With r²SCAN+rVV10, we obtain for a surface Ta atom (bonded to H and 5 N; 0.5 Å below the adsorbate-free surface's top heavy atom) beside reacted HF (split into F (on Ta) and H (on Ta)) on clean, distorted cubic TaN(100) surface (coverage = 0.65/nm2) (remark: the thin slab distorts; the surface is metastable, as it has a lower form; other products may be lower) a bond length Ta-H of 1.78 Å, a shortest bond length Ta-N of 2.14 Å and a longest bond length Ta-N of 2.36 Å.